At the DFT (PBEsol) level, a neutral Sn interstitial in BaSn2O3 (Pnna) (24-atom cell, from the pure elements) shows a formation enthalpy of 2.71 eV. At the r2SCAN meta-GGA level, the (001) face of NbIr2 intermetallic (I41/amd, #141) (6.0 Å thick film) shows a surface energy of 3.11 J m⁻². At the vdW-DF2 level, a sheet of W2Mo3S5Se5 (Cm) (1 layer) shows a calculated lowest direct band-gap energy E_dir of 1.595 eV. According to DFT (PBEsol), the (100) face of Ta3Mo5 intermetallic (I4mm, #107) (9.0 Å thick film) has a surface energy of 3.03 J m⁻². According to TASK, the high-pressure orthorhombic FeP4 (110) surface (8.9 Å thick film) has an E_vac − E_VBM of 5.41 eV. At the SevenNet-0 (machine-learned potential) level, the trirutile-type NiTa2O6 (100) surface (4.7 Å thick film) shows a surface energy of 0.95 J m⁻². At the r2SCAN+rVV10 level, the (100) surface of SrIr2In2 (P4/nmm) (6.7 Å film) shows a work function Φ of 3.75 eV. According to BLYP, a neutral vanadium monovacancy (v_{V}) (site 2 of 3) in vanadium tin oxide (V3SnO8) (P2, #3) (24-atom simulation cell, with respect to the elemental phases) (remark: doubtful: it includes the strain energy of another functional's geometry) has a formation enthalpy of 5.54 eV. At the DFT-LDA level, LaAuCu4 intermetallic (F-43m, #216) shows a D(E) averaged from about 0.4 eV below to about 0.4 eV above EF of 0.463 states/eV per atom. According to HISS, the (110) face of Y2PdGa intermetallic (P4/mmm, #123) (4.9 Å thick film) (remark: doubtful) has a D(E) averaged from about 0.2 eV below to about 0.2 eV above EF of 0.872 states/eV per atom. At the MS0 level, the (100) surface of Fr2SnI4 (I4/mmm) (12.3 Å film) shows an E_vac − E_VBM of 4.66 eV. At the r2SCAN meta-GGA level, Hg8N4ICl3 (P-3m1, #164) shows a me* of 0.30 m_0.